First-principles data

According to optB86b-vdW, the (010) facet of monoclinic SrSnS2 (space group Cm, no. 8) (5.9 Å thick film) (remark: doubtful: it includes the strain energy of another functional's geometry) has a surface formation energy of 0.4 J m-2.